[r²SCAN with half a core hole] a-In–Ga–Zn–O with cation ratio In:Ga:Zn = 5:1:6, O atom (neighbours Zn at 1.96 Å (which has 5 O), Zn at 2.05 Å (4 O), In at 2.16 Å (6 O), In at 2.24 Å (5 O)), defect-free quenched configuration #1, spectral broadening 1 eV, measured ZnO peak used as the energy calibration standard (remark: such values missed their lab check; a learned potential made the glass): E_onset (O K-edge, σ = 0.25 Mb) = 531.24 eV, centre of gravity of the oxygen K-edge X-ray absorption spectrum over 528–548 eV = 538.67 eV, oxygen K-edge absorption peak energy (1st of 3 peaks) = 533.9 eV, O K-edge NEXAFS peak energy (2nd peak out of 3) = 538.2 eV, oxygen K-edge NEXAFS peak position (3rd peak out of 3) = 545.5 eV
[r²SCAN with half a core hole] amorphous InGaZnO4 of low density (4.75 g/cm³), O atom (neighbours Zn at 1.86 Å (which has 3 O), Zn at 1.93 Å (4 O), In at 2.05 Å (5 O)), defect-free, quenched sample 1, 1 eV broadening, energy scale calibrated to ZnO's measured peak (remark: such values missed their lab check; a learned potential made the glass): E_onset (O K-edge, σ = 0.25 Mb) = 531.51 eV, centre of gravity of the oxygen K-edge X-ray absorption spectrum over 528–548 eV = 538.61 eV, oxygen K-edge absorption peak energy (1st of 3 peaks) = 533.7 eV, O K-edge NEXAFS peak energy (2nd peak out of 3) = 537.4 eV, oxygen K-edge NEXAFS peak position (3rd peak out of 3) = 542.9 eV
[r²SCAN with a full core hole] a-In–Ga–Zn–O with cation ratio In:Ga:Zn = 1:3:2, O atom (neighbours Ga at 1.85 Å (which has 4 O), Zn at 2.10 Å (4 O), In at 2.11 Å (5 O)), defect-free quenched configuration #2, spectral broadening 1 eV, measured ZnO peak used as the energy calibration standard (remark: such values missed their lab check; a learned potential made the glass): E_onset (O K-edge, σ = 0.25 Mb) = 531.99 eV, centre of gravity of the oxygen K-edge X-ray absorption spectrum over 528–548 eV = 538.16 eV, oxygen K-edge absorption peak energy (1st of 2 peaks) = 533.7 eV, O K-edge NEXAFS peak energy (2nd peak out of 2) = 542.7 eV
[r²SCAN with half a core hole] a-In–Ga–Zn–O with cation ratio In:Ga:Zn = 1:2:1, mean spectrum of 8 random O atoms, defect-free quenched configuration #3, spectral broadening 1 eV, measured ZnO peak used as the energy calibration standard (remark: such values missed their lab check; a learned potential made the glass): E_onset (O K-edge, σ = 0.25 Mb) = 532.21 eV, centre of gravity of the oxygen K-edge X-ray absorption spectrum over 528–548 eV = 539.03 eV, oxygen K-edge absorption peak energy (1st of 2 peaks) = 534.9 eV, O K-edge NEXAFS peak energy (2nd peak out of 2) = 539.5 eV
[LAK with a full core hole on r²SCAN geometries] amorphous In-Ga-Zn oxide (In:Ga:Zn = 3:1:1), O atom (neighbours Ga at 1.90 Å (which has 4 O), In at 2.22 Å (6 O), In at 2.32 Å (6 O)), defect-free, quenched sample 4, 1 eV broadening, energy scale calibrated to ZnO's measured peak (remark: such values missed their lab check; a learned potential made the glass): E_onset (O K-edge, σ = 0.25 Mb) = 531.59 eV, centre of gravity of the oxygen K-edge X-ray absorption spectrum over 528–548 eV = 538.10 eV, oxygen K-edge absorption peak energy (1st of 3 peaks) = 533.5 eV, O K-edge NEXAFS peak energy (2nd peak out of 3) = 537.2 eV, oxygen K-edge NEXAFS peak position (3rd peak out of 3) = 543.5 eV
[r²SCAN with a full core hole] amorphous Ga2O3, O atom (neighbours Ga at 1.82 Å (which has 5 O), Ga at 1.84 Å (4 O), Ga at 1.89 Å (4 O); 3.07 Å from the defect) at an O vacancy (charge +2; the missing O was bonded to 3 Ga; nearest metals Ga at 2.2 Å, Ga at 2.4 Å, Ga at 2.7 Å, Ga at 3.4 Å and Ga at 3.5 Å), 1 eV broadening, energy scale calibrated to ZnO's measured peak (remark: such values missed their lab check; a learned potential made the glass): E_onset (O K-edge, σ = 0.25 Mb) = 533.29 eV, centre of gravity of the oxygen K-edge X-ray absorption spectrum over 528–548 eV = 538.93 eV, oxygen K-edge absorption peak energy (1st of 2 peaks) = 535.2 eV, O K-edge NEXAFS peak energy (2nd peak out of 2) = 537.1 eV
[r²SCAN with a full core hole] a-In–Ga–Zn–O with cation ratio In:Ga:Zn = 1:3:6, O atom (neighbours Zn at 1.86 Å (which has 4 O), Zn at 1.90 Å (5 O), Zn at 1.92 Å (4 O)), defect-free quenched configuration #1, spectral broadening 1 eV, measured ZnO peak used as the energy calibration standard (remark: such values missed their lab check; a learned potential made the glass): E_onset (O K-edge, σ = 0.25 Mb) = 531.72 eV, centre of gravity of the oxygen K-edge X-ray absorption spectrum over 528–548 eV = 538.58 eV, oxygen K-edge absorption peak energy (1st of 3 peaks) = 534.4 eV, O K-edge NEXAFS peak energy (2nd peak out of 3) = 536.5 eV, oxygen K-edge NEXAFS peak position (3rd peak out of 3) = 543.3 eV
[r²SCAN with half a core hole] amorphous ternary oxide containing indium and gallium in a mole ratio of 1 to 1, O atom (neighbours Ga at 1.89 Å (which has 5 O), Ga at 1.92 Å (4 O), In at 2.26 Å (6 O), In at 2.26 Å (5 O)), defect-free quenched configuration #4, spectral broadening 1 eV, measured ZnO peak used as the energy calibration standard (remark: such values missed their lab check; a learned potential made the glass): E_onset (O K-edge, σ = 0.25 Mb) = 532.36 eV, centre of gravity of the oxygen K-edge X-ray absorption spectrum over 528–548 eV = 538.93 eV, oxygen K-edge absorption peak energy (1st of 4 peaks) = 533.5 eV, O K-edge NEXAFS peak energy (2nd peak out of 4) = 535.5 eV, oxygen K-edge NEXAFS peak position (3rd peak out of 4) = 538.5 eV, O K-edge XANES peak energy (peak 4 of 4) = 540.9 eV
[r²SCAN with a full core hole] amorphous ternary oxide containing indium and zinc in a mole ratio of 1 to 3, O atom (neighbours Zn at 1.95 Å (which has 4 O), Zn at 2.01 Å (4 O), Zn at 2.01 Å (3 O), In at 2.08 Å (5 O); 2.77 Å from the defect) at an O vacancy (charge 0; the missing O was bonded to 1 In and 3 Zn; nearest metals Zn at 1.6 Å, Zn at 1.8 Å, In at 1.9 Å, Zn at 3.1 Å and Zn at 3.2 Å), 1 eV line broadening, absolute energy scale set by the measured peak of ZnO (remark: such values missed their lab check; a learned potential made the glass; it may ionize in a larger cell): E_onset (O K-edge, σ = 0.25 Mb) = 531.65 eV, centre of gravity of the oxygen K-edge X-ray absorption spectrum over 528–548 eV = 538.90 eV, oxygen K-edge absorption peak energy (1st of 4 peaks) = 533.7 eV, O K-edge NEXAFS peak energy (2nd peak out of 4) = 538.7 eV, oxygen K-edge NEXAFS peak position (3rd peak out of 4) = 543.5 eV, O K-edge XANES peak energy (peak 4 of 4) = 547.2 eV
[LAK with a full core hole on r²SCAN geometries] a-In–Ga–Zn–O with cation ratio In:Ga:Zn = 2:1:2, mean spectrum of 8 random O atoms, defect-free quenched configuration #1, spectral broadening 1 eV, measured ZnO peak used as the energy calibration standard (remark: such values missed their lab check; a learned potential made the glass): E_onset (O K-edge, σ = 0.25 Mb) = 531.77 eV, centre of gravity of the oxygen K-edge X-ray absorption spectrum over 528–548 eV = 538.49 eV, O K-edge XAS peak position (only peak) = 534.4 eV
[LAK with a full core hole on r²SCAN geometries] amorphous ternary oxide containing indium and zinc in a mole ratio of 1 to 1, O atom (neighbours Zn at 2.08 Å (which has 4 O), In at 2.11 Å (5 O), In at 2.23 Å (6 O), In at 2.25 Å (5 O)), defect-free quenched configuration #2, spectral broadening 1 eV, measured ZnO peak used as the energy calibration standard (remark: such values missed their lab check; a learned potential made the glass): E_onset (O K-edge, σ = 0.25 Mb) = 531.35 eV, centre of gravity of the oxygen K-edge X-ray absorption spectrum over 528–548 eV = 538.19 eV, oxygen K-edge absorption peak energy (1st of 4 peaks) = 532.6 eV, O K-edge NEXAFS peak energy (2nd peak out of 4) = 534.0 eV, oxygen K-edge NEXAFS peak position (3rd peak out of 4) = 537.2 eV, O K-edge XANES peak energy (peak 4 of 4) = 542.8 eV
[r²SCAN with a full core hole] a-In–Ga–Zn–O with cation ratio In:Ga:Zn = 1:1:4, O atom (neighbours Zn at 1.91 Å (which has 4 O), Zn at 1.99 Å (4 O), Zn at 2.06 Å (4 O), In at 2.17 Å (6 O)), defect-free quenched configuration #2, spectral broadening 1 eV, measured ZnO peak used as the energy calibration standard (remark: such values missed their lab check; a learned potential made the glass): E_onset (O K-edge, σ = 0.25 Mb) = 532.32 eV, centre of gravity of the oxygen K-edge X-ray absorption spectrum over 528–548 eV = 538.52 eV, oxygen K-edge absorption peak energy (1st of 3 peaks) = 534.6 eV, O K-edge NEXAFS peak energy (2nd peak out of 3) = 536.9 eV, oxygen K-edge NEXAFS peak position (3rd peak out of 3) = 543.0 eV
[LAK with a full core hole on r²SCAN geometries] amorphous ternary oxide containing indium and gallium in a mole ratio of 3 to 1, O atom (neighbours Ga at 1.84 Å (which has 4 O), In at 2.10 Å (6 O), In at 2.17 Å (6 O); 2.51 Å from the defect) at an O vacancy (charge 0; the missing O was bonded to 1 In and 2 Ga; nearest metals Ga at 1.5 Å, In at 1.9 Å, Ga at 2.4 Å, Ga at 2.7 Å and Ga at 3.5 Å), 1 eV line broadening, absolute energy scale set by the measured peak of ZnO (remark: such values missed their lab check; a learned potential made the glass): E_onset (O K-edge, σ = 0.25 Mb) = 531.15 eV, centre of gravity of the oxygen K-edge X-ray absorption spectrum over 528–548 eV = 538.97 eV, oxygen K-edge absorption peak energy (1st of 5 peaks) = 532.3 eV, O K-edge NEXAFS peak energy (2nd peak out of 5) = 536.3 eV, oxygen K-edge NEXAFS peak position (3rd peak out of 5) = 538.5 eV, O K-edge XANES peak energy (peak 4 of 5) = 542.4 eV